Calculated properties

## tetragonal BaO [P4/nmm]
rev-vdW-DF2 results
remark: doubtful: two programs disagree under rev-vdW-DF2
average volume per atom: 20.1 Å³ per atom

## hexagonal Pd7Al2Ga2 [P-6m2]
MACE-MPA-0 (machine-learned potential) results
average volume per atom: 15.9 Å³ per atom